First-principles data

crystal & symmetry & functional & superconducting temperature by anisotropic Eliashberg theory [K] \\
\hline
WTaSe2S2 & No. 187 & anisotropic Eliashberg theory in PBEsol & 13.6 \\
PbAs & No. 225 & anisotropic Eliashberg theory in PBEsol & 2.0 \\
Lu2NH2 & No. 164 & anisotropic Eliashberg theory in PBEsol & 0.0 \\
RuLiAs & No. 129 & anisotropic Eliashberg theory in PBEsol & 0.0 \\